Calculations on Au1 B1 O2 [Fmmm, no. 69] with optB86b-vdW yield a calculated band gap of 1.3 eV. With hybrid DFT (HSE06), we obtain for Sr2BiNbO6 [C2/m] a calculated band gap of 3.0 eV. With HISS, we obtain for Hg1 Te2 Zn1 [I-42d, no. 122] a calculated band gap of 1.4 eV. With HSEsol+SOC, we obtain for As2 Be1 Ge2 P2 Zn1 [P1, no. 1] a calculated band gap of 1.4 eV. Calculations on CsRbNa2Ti2O6 [Amm2] (+3.6% uniaxial strain along [100], other dimensions held) with hybrid DFT (HSE06) yield a calculated band gap of 5.2 eV. With BEEF-vdW, we obtain for BaNiPF [P4/nmm] (-1.6% biaxial strain in the (001) plane) a calculated band gap of 0.0 eV. With hybrid DFT (HSE06), we obtain for Fe1 Pd1 Re1 [P3m1, no. 156] (remark: not the ground state; doubtful) a calculated band gap of 0.0 eV. With evGW@r²SCAN, we obtain for KIrS2 [R3m] (-1.5% uniaxial strain along [0001]) a calculated band gap of 2.3 eV. Calculations on Al1 Cu1 Y2 [P4/mmm, no. 123] with hybrid DFT (HSE06) yield a calculated band gap of 0.0 eV. Calculations on Cu2 S2 Se2 Sn1 Zn1 [Fmm2, no. 42] ((1,1) superlattice) with hybrid DFT (HSE06) yield a calculated band gap of 0.8 eV. With hybrid DFT (HSE06), we obtain for Si3C2 [Cm] (-1.6% biaxial strain in the (001) plane) a calculated band gap of 0.0 eV. Calculations on Ag1 Al1 Cu2 [Ama2, no. 40] (at the lattice parameters of AgCu2Sn) with hybrid DFT (HSE06) yield a calculated band gap of 0.0 eV. Calculations on As3 Nb3 P1 Sb2 Ta3 [C2, no. 5] (6 GPa) with hybrid DFT (HSE06) yield a calculated band gap of 0.0 eV. With r²SCAN+D3(BJ), we obtain for Mo2 S7 Se1 W2 [P3m1, no. 156] (-1.5% (0001) biaxial strain) a calculated band gap of 0.9 eV. With DFT (LDA), we obtain for Al3BN4 [P-43m] (at 6 GPa) a calculated band gap of 3.3 eV. Calculations on As1 K1 Na2 [R3m, no. 160] (at the lattice parameters of KNa2P) with hybrid DFT (HSE06) yield a calculated band gap of 0.4 eV.